DFT results

Calculations on W replacing Mg (WMg) in chalcopyrite magnesium germanium phosphide (12.5% W) with revPBE0 yield a calculated ε(lowest unoccupied) − ε(highest occupied) of 1.486 eV.